Calculated properties

compound, case, functional, remark, "transition-state energy relative to that on the clean surface, both referenced to the gas phase [eV]"
reaction Ru(Me-amd)2(CO)2* → Ru(Me-amd)(CO)2* + Me-amd* on Ru(0001) precovered with 5.0 O per nm², "1.59 nm² cell, Me-amd: N,N'-dimethylacetamidinate", RPBE//rev-vdW-DF2, the clean surface was searched harder than the layer, 1.59